Computed values

[r²SCAN] Sr2ScZrO6 [C2/m]: electric field gradient Vzz at Sr = -3.83 ×10²¹ V/m², asymmetry parameter of the electric field gradient at Sr = 0.35, abs(CQ) for Sr = 28.2 MHz, highest pure quadrupole resonance frequency of strontium = 4.66 MHz, electric field gradient Vzz at Sc = -0.75 ×10²¹ V/m², asymmetry parameter of the electric field gradient at Sc = 0.12
[r2SCAN+rVV10] BaSr2Po3 [P-3m1]: electric field gradient Vzz at Ba = -1.23 ×10²¹ V/m², asymmetry parameter of the electric field gradient at Ba = 0.00, abs(CQ) for Ba = 7.04 MHz, highest pure quadrupole resonance frequency of barium = 3.52 MHz, electric field gradient Vzz at Sr = 0.31 ×10²¹ V/m², asymmetry parameter of the electric field gradient at Sr = 0.00
[r2SCAN+rVV10] C20H22Br2N2O2 [P-1]: electric field gradient Vzz at O = -14.1 ×10²¹ V/m², asymmetry parameter of the electric field gradient at O = 0.81, abs(CQ) for O = 8.75 MHz, highest pure quadrupole resonance frequency of oxygen = 2.39 MHz, electric field gradient Vzz at N = -2.42 ×10²¹ V/m², asymmetry parameter of the electric field gradient at N = 0.18
[r²SCAN] BaAg2InGe [Imm2]: electric field gradient Vzz at Ba = -5.22 ×10²¹ V/m², asymmetry parameter of the electric field gradient at Ba = 0.47, abs(CQ) for Ba = 29.8 MHz, highest pure quadrupole resonance frequency of barium = 15.5 MHz, electric field gradient Vzz at In = -6.10 ×10²¹ V/m², asymmetry parameter of the electric field gradient at In = 0.37
[r2SCAN+rVV10] FrRb3Na2Bi2 [P3m1]: electric field gradient Vzz at Fr = -7.60 ×10²¹ V/m², asymmetry parameter of the electric field gradient at Fr = 0.00
[r2SCAN+U] K2InNpBr6 [P2_1/c]: electric field gradient Vzz at K = 0.91 ×10²¹ V/m², asymmetry parameter of the electric field gradient at K = 0.97, abs(CQ) for K = 1.33 MHz, highest pure quadrupole resonance frequency of potassium = 0.762 MHz, electric field gradient Vzz at In = -1.12 ×10²¹ V/m², asymmetry parameter of the electric field gradient at In = 0.64
[r²SCAN] Y11Mg9Pd4 [Cmmm]: electric field gradient Vzz at Pd = 10.3 ×10²¹ V/m², asymmetry parameter of the electric field gradient at Pd = 0.49, abs(CQ) for Pd = 164 MHz, highest pure quadrupole resonance frequency of palladium = 47.1 MHz
[r²SCAN] Sr2Cu2HfS5 [C2/m]: electric field gradient Vzz at Sr = 5.27 ×10²¹ V/m², asymmetry parameter of the electric field gradient at Sr = 0.40, abs(CQ) for Sr = 38.8 MHz, highest pure quadrupole resonance frequency of strontium = 6.39 MHz, electric field gradient Vzz at Cu = 2.12 ×10²¹ V/m², asymmetry parameter of the electric field gradient at Cu = 0.34
[r²SCAN] KSrPO4 [Pnma]: electric field gradient Vzz at K = 1.20 ×10²¹ V/m², asymmetry parameter of the electric field gradient at K = 0.04, abs(CQ) for K = 1.75 MHz, highest pure quadrupole resonance frequency of potassium = 0.873 MHz, electric field gradient Vzz at Sr = -4.83 ×10²¹ V/m², asymmetry parameter of the electric field gradient at Sr = 0.97
[r²SCAN] MgAg4 [I4/m]: electric field gradient Vzz at Mg = -0.08 ×10²¹ V/m², asymmetry parameter of the electric field gradient at Mg = 0.00, abs(CQ) for Mg = 0.398 MHz, highest pure quadrupole resonance frequency of magnesium = 0.119 MHz, electric field gradient Vzz at Ag = -1.98 ×10²¹ V/m², asymmetry parameter of the electric field gradient at Ag = 0.86
[r2SCAN+rVV10] Fr2IBr [R-3m]: electric field gradient Vzz at Fr = 0.57 ×10²¹ V/m², asymmetry parameter of the electric field gradient at Fr = 0.00, electric field gradient Vzz at I = 1.51 ×10²¹ V/m², asymmetry parameter of the electric field gradient at I = 0.00, abs(CQ) for I = 25.1 MHz, highest pure quadrupole resonance frequency of iodine = 7.53 MHz
[r²SCAN] CaIrZnAl [C2/m]: electric field gradient Vzz at Ca = -3.96 ×10²¹ V/m², asymmetry parameter of the electric field gradient at Ca = 0.89, abs(CQ) for Ca = 3.91 MHz, highest pure quadrupole resonance frequency of calcium = 0.767 MHz, electric field gradient Vzz at Zn = 5.67 ×10²¹ V/m², asymmetry parameter of the electric field gradient at Zn = 0.60